DFT results

At the RPBE ΔSCF on r2SCAN+rVV10 geometries level, a surface Ru atom (bonded to 9 Ru, and to F of the adsorbate; 1.2 Å below the adsorbate-free surface's top heavy atom; one of 3 alike) beside reacted SF6 (split into F3S (with no bond to the surface) and 3 × F (on Ru)) on (2×2)-O_hcp/Ru(0001) at θ_O = 0.25 (0.99 nm⁻² coverage) (remark: its lab check passed, but had no case like this; other products may be lower) shows a core-level Ru 3d5/2 binding energy (from the Fermi level, calibrated to one measured line) of 280.03 eV and a core-level Ru 3d5/2 binding-energy shift (relative to the substrate's own line) of 0.04 eV.